Computed values

* Ti2RuAl in P4/mmm, Ga at the Al position (Ga_{Al}), 12.5% Ga substitution: PBEsol average nearest-neighbor distance at the 14-coordinate dopant site 2.856 Å, change in cell volume per atom -0.151 %